Calculated properties

formula & space group & method & remark & energy of mixing from GaAlSb2 and GaInSb2 in the Cm structure [meV/atom] \\
\hline
monoclinic InAl$_2$Ga$_3$Sb$_6$ & Cm & r²SCAN & doubtful: the cell and its end members may not have kept one structure & 4.698 \\